Simulation summary

Ba2CeO4 (Pbam) | the study of doping limits (r2SCAN, against HSE06's band edges) | n-type Fermi-level limit below E_C -0.28 eV